{"compound": "tetragonal InAl5", "space_group": "P4/mmm", "system": "Ge_Al center (site 1 of 3), 1/20 substitution", "method": "r²SCAN", "remark": "doubtful: the k-mesh, or the interpolation on it, may be too coarse", "lattice constant a [Å]": 2.925, "lattice constant c [Å]": 12.42, "mean distance from the doped site to its 12 nearest neighbours [Å]": 2.850}
{"compound": "rhombohedral In5Al2N3As4", "space_group": "R3m", "system": "P_As center (site 4 of 4), P doping level: 25%", "method": "r2SCAN+D4", "density of states within about 0.4 eV of the Fermi level [states/eV per atom]": 0.055}
{"compound": "Fe7Ni3", "system": "(100) slab, ~13 Å thick ({110} of the parent cubic lattice), outermost Fe replaced by Mn", "method": "HSE", "density of states within about 0.2 eV of the Fermi level [states/eV per atom]": 0.350, "spin polarisation near the Fermi level [%]": -37.18, "largest spin moment on one atom [μB]": 4.178}
{"compound": "monoclinic SrPt3P", "space_group": "Pm", "system": "V_P^{0} center, 30-atom supercell", "method": "r2SCAN+rVV10", "density of states within about 0.4 eV of the Fermi level [states/eV per atom]": 0.349}